DFT results

Q: What does HSE give for a Pb dopant on an In site in hexagonal indium nitride?
A: The distance between Pb and its nearest neighbor N in the +1 charge state is 2.17 Å and the off-centre displacement of the Pb atom at charge +1 is 0.01 Å.